{"compound": "Ga3Al2As4Sb", "space_group": "Cm, monoclinic", "system": "v_Al^{0} (site 1 of 2), 30-atom cell, from the pure elements", "method": "HSE06", "remark": "doubtful: it includes the strain energy of another functional's geometry", "defect formation enthalpy ΔH_f [eV]": 4.18}
{"compound": "Pd2CuSn", "space_group": "P4/mmm", "system": "neutral Sn vacancy, 32-atom cell, from the pure elements", "method": "MACE-MPA-0 (machine-learned potential)", "defect formation enthalpy ΔH_f [eV]": 1.68}
{"compound": "HfIr6Si4 (hafnium iridium silicide)", "space_group": "P-6m2, hexagonal", "system": "v_Ir^{0} (11-fold site), 33-atom cell, from the pure elements", "method": "GGA-PBEsol", "defect formation enthalpy ΔH_f [eV]": 1.38}
{"compound": "La6SiP2S3", "space_group": "C2/m, monoclinic", "system": "v_La^{0} (next to 2 P, 3 S and 1 Si), 36-atom cell, from the pure elements", "method": "GGA-PBEsol", "remark": "doubtful: it relaxed to a cell whose proportions differ from the given one's by over 8%", "defect formation enthalpy ΔH_f [eV]": 4.57}
{"compound": "CsCuBr3", "space_group": "I4/mmm", "system": "neutral Br vacancy (site 1 of 2), 30-atom cell, from the pure elements", "method": "r2SCAN+D4", "remark": "doubtful: it includes the strain energy of another functional's geometry", "defect formation enthalpy ΔH_f [eV]": 1.57}
{"compound": "Mo2Ir5Pt", "space_group": "Amm2", "system": "neutral Ir vacancy (site 2 of 3), 32-atom cell, from the pure elements", "method": "HSE06", "remark": "doubtful: it includes the strain energy of another functional's geometry", "defect formation enthalpy ΔH_f [eV]": 2.27}
{"compound": "Ag2SnSb", "space_group": "P21/m", "system": "neutral Sn-on-Ag antisite (site 2 of 2), 32-atom cell, from the pure elements", "method": "rev-vdW-DF2", "remark": "doubtful: it includes the strain energy of another functional's geometry", "defect formation enthalpy ΔH_f [eV]": 0.13}
{"compound": "Sc-Pd-In compound ScPd5In2", "space_group": "I4/mmm, tetragonal", "system": "Sc_In^{0}, 32-atom cell, from the pure elements", "method": "r2SCAN+SOC", "defect formation enthalpy ΔH_f [eV]": -1.13}